Calculations on a free-standing (100) film of 2 cation layers cut from monoclinic (P21/c) HfO2 (bare) with r2SCAN+rVV10 (remark: not checked against measurements) yield an effective coordination number in cation layer 1 from the surface, averaged over both faces of 5.2. Calculations on a free-standing (110) film of 6 cation layers cut from tetragonal (P42/nmc) Hf0.5Zr0.5O2 (indexed on a 3.6 × 3.6 × 5.2 Å cell, Hf and Zr in alternate planes, with 2 H2O taken up on each face per 26 Å² cell) with r2SCAN+rVV10 (remark: not checked against measurements; it may have no barrier to the lower form; only metastable) yield an effective coordination number in cation layer 1 from the surface, averaged over both faces of 7.6, an effective coordination number in cation layer 2 from the surface, averaged over both faces of 6.3 and an effective coordination number in cation layer 3 from the surface, averaged over both faces of 6.8. With r2SCAN+rVV10, we obtain for a freestanding ZrO₂ membrane with (110) faces and 6 cation layers, derived from the tetragonal P42/nmc polymorph (hkl in the 3.6 × 3.6 × 5.2 Å cell setting, NH-for-O substitution at 2 per 26 Å² on each face) (remark: not checked against measurements; it may have no barrier to the lower form; only metastable) an effective coordination number in cation layer 1 from the surface, averaged over both faces of 5.0, an effective coordination number in cation layer 2 from the surface, averaged over both faces of 6.7 and an effective coordination number in cation layer 3 from the surface, averaged over both faces of 6.5.